DFT results

We ran r2SCAN+rVV10 on the etch step (*O)SiF3 + HCl(g) + NH3(g) → *OH + NH3(g) + SiClF3(g) (HCl breaking the last Si-O back bond, with NH3 as the proton's relay; once the site has reacted with 1 HF) on α-quartz SiO2(0001) surface with 9.7 geminal OH groups per nm² (cell area 1.44 nm²) (remark: this method missed its lab check on barriers; a barrierless path may exist; a higher saddle may lie on the way; a proton is already shared or passed in the adsorbed state; the saddle covers only a later part of the step) and found that its activation barrier relative to the adsorbed reactants is 1.57 eV and its effective barrier (largest energy rise from an earlier to a later state along the pathway, including desorption) is 1.83 eV.